First-principles data

Crystal, Space group, Case, Functional, Remark, Substitution energy [eV]
Pt₅S₃Se₅Te₂, #156, "O_S defect (site 3 of 3), 1 out of 9", HSE06+D3(BJ), doubtful: it includes the strain energy of another functional's geometry, 1.29